Simulation summary

formula; system; functional; result
gaseous LiCp; -; PBE0-D3(BJ); "electric dipole moment 3.86 D; highest occupied molecular orbital (HOMO) energy -6.04 eV; calculated H-L gap 5.28 eV; zero point energy 222.4 kJ/mol; standard molar entropy S°_m(298 K) 272 J/(mol K); harmonic IR peak position of the most intense band 791 cm⁻¹"
gaseous GeCl2I2; name: dichlorodiiodogermane; ωB97M-V without VV10//ωB97X-D3(BJ); μ 1.05 D
gaseous RuH(C2H5)(CO)2; -; ωB97X-V; dipole moment μ 3.07 D
gaseous Hf(OSiH3)Cp2Cl; -; ωB97X-D3(BJ); dipole moment μ 3.91 D
gaseous SnCl3(NiPr2); name: trichloro(diisopropylamido)tin; ωB97M-V without VV10//ωB97X-D3(BJ); μ 3.63 D
gaseous HfCl2(NMe2)2; name: dichlorobis(dimethylamido)hafnium; ωB97M-V without VV10//ωB97X-D3(BJ); μ 3.59 D
gaseous Rh(Me-amd)(CO); Me-amd: N,N'-dimethylacetamidinate; ωB97X-D3(BJ); dipole moment μ 3.71 D
an isolated pair of neutral Ni and Sn atoms; lowest electronic state found, positive if the Sn end is positive; scalar-relativistic r2SCAN; "dipole moment with the atoms 0.7 Å apart -0.46 D; dipole moment with the atoms 0.8 Å apart -1.19 D; dipole moment with the atoms 0.9 Å apart -0.68 D; dipole moment with the atoms 1 Å apart -0.06 D; dipole moment with the atoms 1.1 Å apart -1.05 D; dipole moment with the atoms 1.2 Å apart -0.92 D"